elementary step MoI2* → MoI* + I* on N-covered Mo(110) with 10.7 preadsorbed N atoms per nm², lateral cell area: 1.12 nm²
functional: rev-vdW-DF2
remark: the layer has a lower arrangement that the search missed; the barrier may be too high, as the path starts above the reactants' lowest state; the layer rearranges into a higher form than its reference, and a lower one may exist
Mo-I distance in the transition state (breaking bond): 3.89 Å
magnitude of the transition state's imaginary frequency (rigid slab): 23 cm-1
net Bader charge on the adsorbate in the transition state: 0.58 e
zero-point correction to the forward barrier: -0.01 eV